| crystal | symmetry | case | method | average displacement of first-nearest-neighbor atoms away from the defect site [angstrom] | largest displacement magnitude among host-lattice atoms [angstrom] |
|---|---|---|---|---|---|
| LiYGa4 | P-6m2 | neutral Y vacancy, 36-atom cell | DFT-PBE | -0.119 | 0.252 |